1. tetragonal CrGaTeO6 (P42nm), (100) slab, top layer 3 O, then GaCrTe, from the bulk band edges: hybrid DFT (HSE06) EA 5.45 eV
2. β-BiFeO3 (Pnma), (100) surface, ending in 2 O over Bi, from the bulk band edges: r²SCAN+U EA 3.76 eV